First-principles data

compound	symmetry	case	functional	remark	result
amorphous hydrogenated silicon nitride (SiN:H) with 20 atomic percent hydrogen (simulation cell Si44N62H26)	-	one Ar atom, lowest-energy interstitial site of one cell, centre 3.26 Å from the nearest pristine host atom, shortest contact with the host Ar···H 3.26 Å	r2SCAN+rVV10	not checked against measurements; the glass is a bond-switching model	solution energy (relative to the free gas, negative if bound) -0.30 eV; ZPE correction to E_sol 0.01 eV
densified amorphous SiO2	-	one HF molecule, at one cell's lowest site, centred 2.82 Å from the nearest atom of the undisturbed glass, closest contact H to O 1.80 Å	r2SCAN+rVV10	not checked against measurements; the glass is a bond-switching model	solution energy (relative to the free gas, negative if bound) -0.53 eV; ZPE correction to E_sol 0.07 eV
WSi2	I4/mmm	Al on W's site	RPBE on r2SCAN geometries	not checked against measurements; may not be converged with the cell's size	Al impurity formation energy, referenced to bulk Al and bulk W 3.09 eV
TiB2	P6/mmm	interstitial Si	PBEsol on r2SCAN geometries	not checked against measurements; may not be converged with the cell's size; it pushes an atom of B off its site	impurity formation energy of Si with μ_Si = E_bulk(Si) 8.18 eV
Rh dissolved interstitially in a-SiCN:H with 39% H	-	+3 charge state, Fermi level at the middle of the gap, averaged over supercells using the most stable site in each	PBEsol on r2SCAN geometries	not checked against measurements; the glass is a bond-switching model	solution energy with bulk rhodium as the reference state 6.61 eV; solution energy relative to an isolated Rh atom -0.07 eV
an extra Y atom in hydrogenated amorphous silicon carbonitride (SiCN:H) with 39% H	-	charge 0, mean over cells' lowest sites	r²SCAN	not checked against measurements; the glass is a bond-switching model; the glass settled further in some cells	solution energy with bulk yttrium as the reference state -0.08 eV; solution energy relative to an isolated Y atom -4.20 eV
amorphous Al2O3 with one added In atom	-	+3 charge state, Fermi level at the middle of the gap, averaged over supercells using the most stable site in each	r²SCAN	not checked against measurements; a learned potential made the glass	solution energy with bulk indium as the reference state 2.29 eV; solution energy relative to an isolated In atom -0.11 eV
RuAl	Pm-3m	interstitial Ar, most stable site, Ar next to 4 Al and 4 Ru, Ar taken from Ar gas	PBEsol on rescaled r2SCAN geometries	not checked against measurements; the small cell strains the interstitial, raising its energy	energy of solution ΔE_sol (ZPE not included) 11.24 eV; ZPE-corrected solution energy (ZPE from r2SCAN) 11.29 eV
titanium aluminide	P4/mmm	sulfur trapped by the aluminum vacancy, S neighbouring 8 Ti and 4 Al, vacancy creation included, S from H2S precursor giving off H2, Al removed to its elemental phase	PBEsol on rescaled r2SCAN geometries	not checked against measurements; run without spin, though r2SCAN would give the crystal moments	energy of solution ΔE_sol (ZPE not included) 0.15 eV; ZPE-corrected solution energy (ZPE from r2SCAN) 0.04 eV
amorphous Zn2SiO4 with one added Ru atom	-	+1 charge state, Fermi level at the middle of the gap, averaged over supercells using the most stable site in each	r²SCAN	not checked against measurements; a learned potential made the glass	solution energy with bulk ruthenium as the reference state 2.20 eV; solution energy relative to an isolated Ru atom -4.07 eV
cobalt disilicide	Fm-3m	substitutional silver on the silicon site, chemical potentials bounded by the elemental phases or spontaneous vacancy formation, competing compounds not considered	r²SCAN	not checked against measurements	Ag impurity formation energy in the Co-rich limit, referenced to bulk Ag 2.17 eV; Ag impurity formation energy in the Si-rich limit, referenced to bulk Ag 2.79 eV
trinickel silicide	Pm-3m	interstitial carbon, energetically preferred site, surrounded by 6 Ni, C chemical potential set by diamond	RPBE on rescaled r2SCAN geometries	not checked against measurements	energy of solution ΔE_sol (ZPE not included) 1.37 eV
Mo2C	Pbcn	Ni on C's site	r²SCAN	not checked against measurements	E_sol(Ni), μ_Ni = E_bulk(Ni), μC = E(diamond) 3.80 eV
Si27C18O45H54 model of organosilicate glass (SiCOH) with a methyl-to-silicon ratio of 2:3	-	one HF molecule, lowest-energy interstitial site of one cell, centre 2.12 Å from the nearest pristine host atom, shortest contact with the host H···O 1.59 Å	rev-vdW-DF2 on r2SCAN+rVV10 geometries	not checked against measurements; the glass is a bond-switching model	solution energy (relative to the free gas, negative if bound) -0.45 eV
vitreous Al2O3	-	one Ne atom, lowest-energy interstitial site of one cell, centre 2.34 Å from the nearest pristine host atom, shortest contact with the host Ne···Al 2.38 Å	PBE0-D3(BJ) on r2SCAN+rVV10 geometries	not checked against measurements; a learned potential made the glass	solution energy (relative to the free gas, negative if bound) 0.54 eV
amorphous TiSi2O6 with one added K atom	-	+1 charge state, Fermi level at the middle of the gap, averaged over supercells using the most stable site in each	PBEsol on r2SCAN geometries	not checked against measurements; a learned potential made the glass	solution energy with bulk potassium as the reference state -3.31 eV; solution energy relative to an isolated K atom -4.24 eV
titanium trialuminide	I4/mmm	oxygen trapped by the titanium vacancy, O with 3 Al and 1 Ti neighbors, including Ti vacancy formation, chemical potentials from gaseous O2 for O and the pure element for Ti	RPBE on rescaled r2SCAN geometries	not checked against measurements	energy of solution ΔE_sol (ZPE not included) -0.33 eV; ZPE-corrected solution energy (ZPE from r2SCAN) -0.30 eV
hydrogenated a-C containing 36 atom % H (C96H54 supercell)	-	one Xe atom, lowest-energy interstitial site of one cell, centre 2.33 Å from the nearest pristine host atom, shortest contact with the host Xe···H 2.45 Å	r2SCAN on r2SCAN+rVV10 geometries	not checked against measurements; the glass is a bond-switching model	solution energy (relative to the free gas, negative if bound) 1.62 eV
interstitial Sn atom in OSG (SiCOH) with two methyl groups per three Si atoms	-	+2 charge state, Fermi level at the middle of the gap, averaged over supercells using the most stable site in each	DD-PBE0 on r2SCAN geometries	not checked against measurements; the glass is a bond-switching model	solution energy relative to an isolated Sn atom -0.03 eV
an extra Cu atom in amorphous HfSiO4	-	charge +2, Fermi level at mid-gap, mean over cells' lowest sites	r2SCAN+rVV10 on r2SCAN geometries	not checked against measurements; a learned potential made the glass	solution energy with bulk copper as the reference state 1.78 eV; solution energy relative to an isolated Cu atom -2.35 eV
an extra Cu atom in amorphous SiBCN with 8% H	-	charge +2, Fermi level at mid-gap, mean over cells' lowest sites	HSE06 on r2SCAN geometries	not checked against measurements; the glass is a bond-switching model; the guest binds to a flaw of the glass in some cells; an electronic state is unsure; the glass settled further in some cells	solution energy relative to an isolated Cu atom -1.84 eV
cobalt	Fm-3m	bound vacancy–carbon pair, ferromagnetic, C coordinated by 5 Co, including the vacancy formation energy, C referenced to diamond	RPBE	not checked against measurements	energy of solution ΔE_sol (ZPE not included) 2.08 eV
amorphous Zr2Al2O7 with one added Mo atom	-	+4 charge state, Fermi level at the middle of the gap, averaged over supercells using the most stable site in each	PBEsol on r2SCAN geometries	not checked against measurements; a learned potential made the glass	solution energy with bulk molybdenum as the reference state 1.39 eV; solution energy relative to an isolated Mo atom -5.73 eV
fluorosilicate glass (SiOF) with 7 atomic percent fluorine (model composition Si36F8O68)	-	one Ne atom, lowest-energy interstitial site of one cell, centre 2.93 Å from the nearest pristine host atom, shortest contact with the host Ne···O 2.94 Å	r2SCAN+rVV10	not checked against measurements; the glass is a bond-switching model	solution energy (relative to the free gas, negative if bound) -0.16 eV; ZPE correction to E_sol 0.01 eV